Compound  Space group  System  Theory  Remark  Result
InGaSe₂ (indium gallium selenide)  R3m  sheet, 4-layer  PBE+D3(BJ)  -  mean distance to the nearest neighbour 2.571 Å; height between the outermost atoms 29.57 Å; mean spacing of the layers 8.149 Å
TaV2Mn3Sn2  Amm2  -  LAK  doubtful  net moment 0.79 μB/atom
Hf₅ScFeSb₂ (hafnium scandium iron antimonide)  Amm2  -  DFT-PBEsol  -  volume 20.1 Å³/atom
CsRbI₂ (cesium rubidium iodide)  R3̄m  (112̄0) surface, film thickness 13.5 Å  revPBE  -  theoretical band gap 3.71 eV
Cd6SnSb  P4/mmm  Pb substituting for Cd (next to 8 Cd and 2 Sb), 16.7% Pb  DFT (r2SCAN)  doubtful  density of states within about 0.4 eV of the Fermi level 0.427 states/eV per atom
ZnCo₂S₄ (zinc cobalt sulfide)  I4₁/amd  Al_Zn defect, 1 out of 4  DFT-PBEsol  -  theoretical widest gap near the Fermi level 0.299 eV; theoretical gap between filled and empty levels 0.000 eV
titanium orthosilicate  Cmmm  (100) surface, film thickness 15.6 Å  hybrid DFT (HSE06)  -  electron affinity 6.16 eV
Rb₂Pt₃S₄ (rubidium platinum sulfide)  Fmmm  -  RPBE  doubtful  hole mass (harmonic mean over directions) 1.610 m_e